Calculated properties

Nb3ScC2P2 (P3m1), [1-100] axis strained uniaxially by +0.5% by PET-OMAD-S (machine-learned potential) => energy difference ΔE with respect to the unstrained lattice 0.249 meV atom⁻¹, axial stress under uniaxial loading (tensile positive) 1.211 GPa